* interstitial Ni atom in amorphous hydrogenated silicon carbonitride, a-SiCN:H, containing 39 at.% H, charge state 0, averaged over the lowest-energy site in each cell: r2SCAN (remark: the glass is a bond-switching model) Bader charge of Ni -0.22 e
* clean (111) surface of nickel, surface Ni atom (bonded to H and 9 Ni, and to N of the adsorbate; 0.2 Å above the adsorbate-free surface's top heavy atom) beside the adsorbed product of the step NH3 → NH2* + H* (NH3 dissociates at a bond to H), θ = 1.20 nm⁻²: r2SCAN on r2SCAN+rVV10 geometries (remark: the product may have lower forms) Bader charge of Ni (ground state) 0.26 e, Bader charge of Ni (with the core hole, counting its charge) 0.36 e, local spin moment of Ni (ground state) 0.64 μB, local spin moment of Ni (with the core hole) -0.01 μB
* NbSi2 in P6222, Ni migration by the vacancy mechanism, on Si's site, paired with a vacancy of Si: r2SCAN Bader charge of Ni (at the transition state) -0.40 e, magnetic moment of Ni (at the transition state) 0 μB, relaxation volume (at the transition state) 0.0 Å³, shortest Ni-Si distance (at the transition state) 2.27 Å, shortest Ni-Nb distance (at the transition state) 2.55 Å
* extra nickel atom in organosilicate glass (SiCOH) with one methyl group per three Si, charge state +1, averaged over the lowest-energy site in each cell: r2SCAN (remark: the glass is a bond-switching model) Bader charge of Ni 0.75 e, net spin moment 1 μB
* hexagonal TaB2 in P6/mmm, nickel at the boron position (NiB): r2SCAN Bader charge of Ni -0.94 e, magnetic moment of Ni 0 μB, relaxation volume 6.9 Å³, shortest Ni-B distance 1.90 Å